First-principles data

According to r²SCAN, LaMgTiN3 (Cc, #9) has a theoretical density of 5.44 g/cm^3, a decomposition energy ΔE_d (compound minus competing phases) of 8 meV per atom and a cohesive energy of 5.66 eV per atom.
At the r²SCAN level, Ba2Ru3O8 (C2/m, #12) shows a theoretical density of 6.03 g/cm^3, a decomposition energy ΔE_d (compound minus competing phases) of 67 meV per atom and a cohesive energy of 5.30 eV per atom.
At the r²SCAN+rVV10 level, Sc2RuCd (Fm-3m) shows a theoretical density of 6.83 g/cm^3, a decomposition energy ΔE_d (compound minus competing phases) of 122 meV per atom, a cohesive energy of 4.53 eV per atom and a N(E_F) of 0.49 per eV per atom.
According to r²SCAN, L10-ordered MnGa has a theoretical density of 7.33 g/cm^3, a decomposition energy ΔE_d (compound minus competing phases) of -54 meV per atom, a cohesive energy of 3.27 eV per atom and a N(E_F) of 0.33 per eV per atom.
According to r²SCAN+U, LuCuO3 (Pna21) has a theoretical density of 8.03 g/cm^3 and a decomposition energy ΔE_d (compound minus competing phases) of 67 meV per atom.
At the r²SCAN+rVV10 level, HfZrSnO6 (P21/c, #14) shows a theoretical density of 7.67 g/cm^3, a decomposition energy ΔE_d (compound minus competing phases) of 44 meV per atom and a cohesive energy of 6.85 eV per atom.
According to r²SCAN, YRuBO5 (P-1) has a theoretical density of 5.58 g/cm^3, a decomposition energy ΔE_d (compound minus competing phases) of 116 meV per atom and a cohesive energy of 6.29 eV per atom.
According to r²SCAN, TiMn2C2 (R-3m, #166) has a theoretical density of 5.91 g/cm^3, a cohesive energy of 5.67 eV per atom and a N(E_F) of 0.339 per eV per atom.
According to r²SCAN+rVV10, La3MoAs5 (P4/nmm) has a theoretical density of 6.50 g/cm^3, a decomposition energy ΔE_d (compound minus competing phases) of 162 meV per atom, a cohesive energy of 4.94 eV per atom and a N(E_F) of 0.33 per eV per atom.
At the r²SCAN+rVV10 level, NaSrSb (P-62m, #189) shows a theoretical density of 4.09 g/cm^3, a decomposition energy ΔE_d (compound minus competing phases) of -79 meV per atom and a cohesive energy of 2.99 eV per atom.
In the lab, HgTe (F-43m) shows a density of 8.17 g/cm³ and a cohesive energy of 1.6 eV per atom (298 K). At the r²SCAN+rVV10 level, HgTe (Pnnm, #58) shows a theoretical density of 8.23 g/cm^3 and a cohesive energy of 1.78 eV per atom.
At the r²SCAN+rVV10 level, Co2Zr2TaN5 (Cm, #8) shows a theoretical density of 8.34 g/cm^3, a decomposition energy ΔE_d (compound minus competing phases) of 74 meV per atom and a cohesive energy of 6.58 eV per atom.